Simulation summary

With DFT (r2SCAN), we obtain for Pca2₁ ZrO2 with Sc on 6.25% and Nb on 6.25% of the cation sites (zero stress, single Zr28Sc2Nb2O64 SQS, lowest-energy unconstrained switching path found, 32 f.u. reversed) (remark: not checked against measurements; its saddle is one of uniform reversal) a switching barrier of 36.8 meV per formula unit.
Calculations on an ordered monolayer of the carboxylic acid C11H5F17O2 (R-COOH → RCOO* + ½ H2, R = 1H,1H,2H,2H-perfluorodecyl) on bare Mo(110) (2.86 molecules per nm², 1 per cell) with r²SCAN+rVV10 on rev-vdW-DF2 geometries (remark: not checked against measurements; a carboxylate has bent over, and binds through its carbon too) yield a reaction energy per molecule (from the uncoated surface and the gas, negative if favourable) of -3.19 eV.
With DFT (r2SCAN), we obtain for a Si dangling bond (backed by one Ge, one O and one Si) with added H near the interface of HfO2/SiO2 on Si0.5Ge0.5(001) strained to Si (0.6 Å into the Si0.5Ge0.5 from interface 1, the upper (001) face of Si0.5Ge0.5 against SiO2) (remark: one site in one model; shallow levels aren't counted; a lower structure may be missing) a stable charge across the gap of Si0.5Ge0.5 of 0.00 e.
With PBE0-D3(BJ), we obtain for the gas-phase reaction ZrCl3(OEt) → ZrCl3(OH) + C2H4 a magnitude of the transition state's imaginary frequency of 1355 cm-1, a C-H distance in the transition state (breaking bond) of 1.252 Å, a O-C distance in the transition state (breaking bond) of 2.142 Å and a O-H distance in the transition state (forming bond) of 1.501 Å.